Simulation summary

C17H15NO4 (space group P1) / r2SCAN+rVV10 / stiffness matrix element C44 5.5 GPa / stiffness matrix element C55 8.3 GPa / stiffness matrix element C66 6.1 GPa / stiffness matrix element C14 -1.2 GPa / stiffness matrix element C15 -2.3 GPa / stiffness matrix element C16 -3.2 GPa
AsBiO₃ (space group P2₁/m, no. 11) / r2SCAN+rVV10 / stiffness matrix element C46 -4.1 GPa
Ga₁₆Hf₆Pd₇ (space group Fm-3m, no. 225) / r2SCAN meta-GGA / stiffness matrix element C11 197 GPa / stiffness matrix element C12 106 GPa / stiffness matrix element C44 57.3 GPa
Co₂Mg₃Sc₂ (space group Cmmm, no. 65) / r2SCAN meta-GGA / stiffness matrix element C44 46.3 GPa / stiffness matrix element C55 54.3 GPa / stiffness matrix element C66 58.3 GPa
In₃PdSr₄ (space group Pmm2, no. 25) / r2SCAN meta-GGA / stiffness matrix element C11 36.7 GPa / stiffness matrix element C12 23.7 GPa / stiffness matrix element C13 20.1 GPa / stiffness matrix element C22 62.6 GPa / stiffness matrix element C23 17.9 GPa / stiffness matrix element C33 48.5 GPa
MnZrS4 (space group P2/m) / r2SCAN+rVV10 / stiffness matrix element C44 10.3 GPa / stiffness matrix element C55 9.9 GPa / stiffness matrix element C66 50.5 GPa / stiffness matrix element C15 4.4 GPa / stiffness matrix element C25 -3.4 GPa / stiffness matrix element C35 0.6 GPa
Mg₂O₈Se₃ (space group C2/c, no. 15) / r2SCAN meta-GGA / stiffness matrix element C46 -3.1 GPa
CuPd₄Zn₃ (space group I4/mmm, no. 139) / r2SCAN meta-GGA (remark: elastically unstable) / stiffness matrix element C11 265 GPa / stiffness matrix element C12 76.3 GPa / stiffness matrix element C13 145 GPa / stiffness matrix element C33 216 GPa / stiffness matrix element C44 86.0 GPa / stiffness matrix element C66 -24.8 GPa